{"formula": "gaseous As(OEt)", "case": "name: ethoxoarsenic", "xc": "CCSD(T)//ωB97X-D3(BJ)", "remark": "not checked against measurements", "vertical ionization energy [eV]": 8.11, "adiabatic ionization energy [eV]": 7.84, "EA (vertical) [eV]": 0.74, "EA_adiab [eV]": 0.87, "VDE of the anion [eV]": 0.95}
{"formula": "gaseous LuBr2", "case": "name: lutetium dibromide", "xc": "CCSD(T)//ωB97X-D3(BJ)", "remark": "not checked against measurements", "vertical ionization energy [eV]": 6.96, "adiabatic ionization energy [eV]": 6.91, "EA (vertical) [eV]": 1.74, "EA_adiab [eV]": 1.92, "VDE of the anion [eV]": 1.94}
{"formula": "gaseous GaMe2(NHMe)", "case": "name: dimethyl(methylamido)gallium", "xc": "ωB97M-V//ωB97X-D3(BJ)", "vertical ionization energy [eV]": 8.44}
{"formula": "gaseous MoCl(OH)", "case": "name: chloro(hydroxo)molybdenum", "xc": "B2GP-PLYP-D3(BJ)//ωB97X-D3(BJ)", "remark": "not checked against measurements", "vertical ionization energy [eV]": 8.26, "adiabatic ionization energy [eV]": 7.80, "EA_adiab [eV]": 1.46, "VDE of the anion [eV]": 1.95}
{"formula": "gaseous AuMe2", "case": "name: dimethylgold", "xc": "r²SCAN-D4//ωB97X-D3(BJ)", "remark": "not checked against measurements", "vertical ionization energy [eV]": 8.30, "adiabatic ionization energy [eV]": 7.44, "EA (vertical) [eV]": 1.45, "EA_adiab [eV]": 2.44, "VDE of the anion [eV]": 3.08}
{"formula": "gaseous Al(OMe)", "case": "name: methoxoaluminium", "xc": "ωB97M-V//ωB97X-D3(BJ)", "remark": "not checked against measurements", "vertical ionization energy [eV]": 8.96, "adiabatic ionization energy [eV]": 8.84}
{"formula": "gaseous GaCl3(NMe3)", "case": "name: trichloro(trimethylamine)gallium", "xc": "r²SCAN-D4//ωB97X-D3(BJ)", "remark": "not checked against measurements", "vertical ionization energy [eV]": 9.99, "adiabatic ionization energy (cation is a weakly bound complex of fragments) [eV]": 8.82, "EA_adiab [eV]": 0.58, "VDE of the anion [eV]": 2.15}
{"formula": "gaseous SbF3", "case": "name: antimony trifluoride", "xc": "CCSD(T)//ωB97X-D3(BJ)", "remark": "not checked against measurements", "vertical ionization energy [eV]": 12.33, "adiabatic ionization energy [eV]": 11.94, "EA_adiab [eV]": 0.90, "VDE of the anion [eV]": 2.82}